First-principles data

Compound, Functional, Remark, Energy of the septet relative to the singlet [kJ/mol]
gaseous [CoBr2]2, r²SCAN-D4//PBE0-D3(BJ), a ground state's spin is unsure, 5.3